r²SCAN+rVV10 run on a free-standing (001) film of 6 cation layers cut from monoclinic (P21/c) Hf0.5Zr0.5O2, Hf and Zr in alternate planes, 2×1 cell, bare, doped with 1 Mg for Hf and 1 O vacancy per 53 Å² cell, dopants in the outermost cation layer at the face with the lower vacuum level before doping (remark: not checked against measurements; the k-mesh can miss a band edge) finished: IP (face with the higher vacuum level prior to doping) = 7.96 eV, IP (face with the lower vacuum level prior to doping) = 6.90 eV, electron affinity of the surface that had the higher vacuum level before doping = 3.75 eV, electron affinity at the face with the lower vacuum level before doping = 2.69 eV, calculated band gap (counting any surface states) = 4.2 eV
r²SCAN-D4/SMD//B3LYP-D4 with no outer waters run on the aqueous conversion of [TeO2(C6H4O2)(OH)2]²⁻ (octahedral, singlet, ligand bound by 2 phenolic O) to [TeO2(C6H5O2)(OH)3]²⁻ (octahedral, singlet, ligand bound by 1 phenolic O, protonated at phenolic O), balanced by liquid water; ligand, in any protonation state: catecholate (remark: not checked against measurements) finished: standard Gibbs free energy change at 25 °C = 28.0 kJ/mol